DFT results

DFT (r2SCAN) predicts that C1 P2 V4 (P6̄2m) has a μ0M of 0.033 T and a spin polarization at EF of 8 %.